L21 GaNi2Sc, orientation-averaged, single crystal, diffuse surface scattering (p = 0) / PBEsol + a Boltzmann size-effect model (remark: not checked against measurements; its bulk resistivity comes from a calculation that missed its lab check) / ρ_film (5 nm, 295 K) 28.8 μΩ cm / ρ_film (10 nm, 295 K) 23.9 μΩ cm / ρ_film (20 nm, 295 K) 21.5 μΩ cm / ρ_film (50 nm, 295 K) 20.2 μΩ cm
Si(111) capped by a monolayer of Cl, one on each topmost Si, etch step (*Si)2SiCl2 + HCl(g) → (*Si)SiCl3 + *SiH (HCl breaking the Si-Si back bond; once the site has reacted with 1 HCl), A = 1.15 nm² per surface cell / ωB97M-V//r²SCAN+rVV10 (remark: r2SCAN+rVV10 missed its lab check on barriers; includes the strain of a crowded layer) / E(TS) − E(adsorbed state) 3.02 eV / transition-state energy relative to the separated reactants 2.86 eV / reverse reaction barrier 2.87 eV / largest cumulative energy rise between any state and a later one on the reaction pathway 3.02 eV
amorphous HfO2 with 6.7 OH/nm², reaction HfCl4 → HfCl3* + Cl* at a full inhibitor layer of HCOOH (bound by HCOOH + OH* → CHO2* + H2O; 6.7 per nm²), less one molecule per cell,, at a gas pressure of 10 Pa, in a 1.19 nm² simulation cell / transition-state theory on optB88-vdW//r²SCAN+rVV10 (remark: not checked against measurements; from a constrained structure, not a true saddle; one patch of a glass that a learned potential made; other bonds change too; the product can fall back, so it assumes a further step that takes 1 s; with estimated vibrations) / common logarithm of the net per-site reaction rate in s⁻¹ at 150 °C, competition from other reactions ignored -0.7 / common logarithm of the net per-site reaction rate in s⁻¹ at 250 °C, competition from other reactions ignored -0.2 / common logarithm of the net per-site reaction rate in s⁻¹ at 350 °C, competition from other reactions ignored -1.5
Si–N bond cleavage by HF together with H3O⁺ in the silicon nitride cluster model Si(NHSiH3)(NH2)2-NHSiH3 in aqueous solution, associative mechanism, 3 additional explicit waters, preformed etchant complex at 1 mol/L / LC-ωPBE-D3(BJ)/SMD//B3LYP-D4 (remark: this method missed its lab check; probably overstates the barrier, as another protonated group would leave first; ωB97M-V's Si-N barriers are far below those from measured etch rates) / ΔG‡ at 25 °C (maximum rise in G from the reactants or any prior minimum) 47.8 kJ mol⁻¹ / log10 of the per-bond transition state theory rate in s⁻¹ at 25 °C with 1 M preformed etchant complex 4.4
[WO2F2(H2O)2] in aqueous solution, octahedral, spin multiplicity 1 / ωB97M-V/SMD//B3LYP-D4 with 12 explicit outer waters / total IAO charge on the outer water molecules 0.24 e
rocksalt LaS in Fm-3m, DFT-r2SCAN optimised crystal structure / r²SCAN (remark: without dispersion, so weakly bound layers or chains may lie too far apart) / ballistic conductance per unit area across the (001) plane 0.640 ×10¹⁵ S/m² / ballistic conductance per unit area across the (110) plane 0.662 ×10¹⁵ S/m² / ballistic conductance per unit area across the (111) plane 0.672 ×10¹⁵ S/m²
Co/Si-terminated CoSi(100) with one Co atom 0.1 Å below the surface replaced by W / RPBE on rescaled rev-vdW-DF2 geometries (remark: the same calculation in rev-vdW-DF2 missed its lab check on pure metals; the clean slab may be magnetic) / substitution energy ΔE_sub (W source: solid W, Co sink: bulk ferromagnetic Co) 2.06 eV
C in Fd-3m, interstitial hydrogen atom, at the energy minimum of the migration path / GGA-PBEsol (remark: the same calculation in r2SCAN missed its lab check) / charge-state +1 relaxation volume, Fermi level pinned to the valence band edge 3.5 Å³ / relaxation volume at charge +1, Fermi level at the bottom of the conduction band 4.3 Å³
aqueous-phase [Ga(C2O4)(H2O)4]+, octahedral, singlet, ligand bound by 2 carboxyl O; ligand, in any protonation state: oxalate / B3LYP-D4/C-PCM with no outer waters / shortest Ga–O(carboxyl) bond length 1.943 Å / max r(Ga–O) for bound carboxyl O 1.948 Å / shortest gallium–water bond length 2.003 Å / Ga–H2O bond length (max) 2.038 Å
TaN(100) (cubic, clean, distorted), N atom (bonded to N and O, and to Ta of the surface) of intact adsorbed N2O, 0.65 nm⁻² coverage / r²SCAN ΔSCF on r²SCAN+rVV10 geometries (remark: not checked against measurements; the thin slab distorts; the surface is metastable, as it has a lower form; the slab is probably too thin, so it may be 0.4 eV off; at best metastable, as a reacted form is lower) / core-level N 1s binding-energy shift (relative to N bonded to N and O in gaseous N2O, after adding the adsorbate-free surface's work function) -9.87 eV / initial-state part of the N 1s shift (relative to N bonded to N and O in gaseous N2O, after adding the adsorbate-free surface's work function) -4.27 eV / final-state (screening) part of the N 1s shift (relative to N bonded to N and O in gaseous N2O, after adding the adsorbate-free surface's work function) -5.60 eV
hydroxylated rutile SnO2(110), with 4.7 terminal OH and 4.7 bridging OH per nm², Mo atom (in ClMoO2; bonded to 2 O and Cl, and to O of the surface) of the adsorbed product of the step O-H* + MoO2Cl2 → O-MoO2Cl* + HCl, 0.78 nm⁻² coverage / r²SCAN on r²SCAN+rVV10 geometries (remark: the product may have lower forms; less sure, as electrons probably drifted into a level that the hole pulls down) / final-state Bader charge of Mo, including the core-hole charge 2.31 e / change in adsorbate Bader electron population from the ground state to the core-hole state (overestimates electron transfer) 0.43
zincblende SiC, defect pair of an oxygen substitutional on carbon and a carbon vacancy, 3C polytype, charge +1, spin 1/2, about Cs symmetry, nucleus: Si with 3 C at 1.87 to 1.91 Å and 1 Si at 2.63 Å, with the most spin, mean of 2 alike / DD-PBE0 on HSE06 geometries / site spin magnetisation (Voronoi-cell integration) 0.218 electrons